Computed values

We ran rVV10 on MgSbO2F in P21/m (uniaxial strain ε = -1% along [001]) (remark: without LO-TO splitting) and found that its highest-frequency Γ mode without LO–TO splitting is 641 cm^-1.
We ran hybrid DFT (HSE06) on the magnesium cadmium tin sulfide MgCdSnS3 in P3m1 (remark: without LO-TO splitting) and found that its highest-frequency Γ mode without LO–TO splitting is 300 cm^-1.
When YTeF in P-6m2 is calculated with DFT-PBEsol (remark: without LO-TO splitting), the highest-frequency Γ mode without LO–TO splitting is 271 cm^-1.
We ran PET-OMAD-S+D3(BJ) (machine-learned potential) on tricarbon disulfide in Cmce (under 1 GPa) (remark: doubtful: it relaxed to a cell whose proportions differ from the given one's by over 8%; without LO-TO splitting) and found that its highest-frequency Γ mode without LO–TO splitting is 2165 cm^-1.
When the beryllium silver bromide BeAg2Br4 in I-42m is calculated with PET-OMAD-S (machine-learned potential) (remark: without LO-TO splitting), the highest-frequency Γ mode without LO–TO splitting is 479 cm^-1.
We ran PET-OMAD-S (machine-learned potential) on the gold rhodium selenide AuRhSe2 in R-3m (remark: without LO-TO splitting) and found that its highest-frequency Γ mode without LO–TO splitting is 284 cm^-1.
We ran PET-OMat-S (machine-learned potential) on In4Ga2P3As3 in P3m1 (under 3 GPa) (remark: without LO-TO splitting) and found that its highest-frequency Γ mode without LO–TO splitting is 359 cm^-1.
We ran hybrid DFT (HSE06) on BaSrCu2As2 in P-3m1 (remark: without LO-TO splitting) and found that its highest-frequency Γ mode without LO–TO splitting is 183 cm^-1.
When ordered Cs0.5K0.5InO in Cm (+3.6% shear deformation between [001] and [010]) is calculated with DFT (r2SCAN) (remark: without LO-TO splitting), the highest-frequency Γ mode without LO–TO splitting is 399 cm^-1.
We ran DFT (r2SCAN) on CaLaCu in Cmcm (on the lattice of CaLaNi) (remark: without LO-TO splitting) and found that its highest-frequency Γ mode without LO–TO splitting is 173 cm^-1.
We ran DFT-PBEsol on the gallium aluminum nitride Ga2AlN3 in I-4m2 ((110) in-plane biaxial strain of -1.5%) (remark: without LO-TO splitting) and found that its highest-frequency Γ mode without LO–TO splitting is 742 cm^-1.
We ran r2SCAN+D3(BJ) on Ta2Se in P4/nmm (+0.8% uniaxial strain along [100]) (remark: without LO-TO splitting) and found that its highest-frequency Γ mode without LO–TO splitting is 220 cm^-1.